Computed values

At the PBEsol level, BaTiO3 (Amm2) (+2.4% biaxial strain in the (001) plane, other dimensions held) shows a CBM effective mass of 0.88 m0. Experimentally, BaTiO3 (P4mm) has an electron mass of 6.5 m_e (n-type).
At the PBEsol level, Mg2SbCl (R3m) shows a CBM effective mass of 0.29 m0.
At the PBE level, Sr2HfSnO6 (No. 123) shows a CBM effective mass of 0.31 m0.
According to PBEsol, YNbO4 (No. 4) (uniaxially strained by +2.25% along [001], zero transverse strain) has a CBM effective mass of 1.86 m0.
At the PBE level, Cs2AuInBr6 (No. 139) (remark: doubtful) shows a CBM effective mass of 1.01 m0.
At the PBEsol level, Ca2Br3Cl (No. 6) (-1.2% uniaxial deformation along [001]) shows a CBM effective mass of 0.72 m0.
According to rev-vdW-DF2, ZrGeTe4 (No. 36) has a CBM effective mass of 0.33 m0.
According to r2SCAN, In3Al5N8 (No. 156) has a CBM effective mass of 0.25 m0.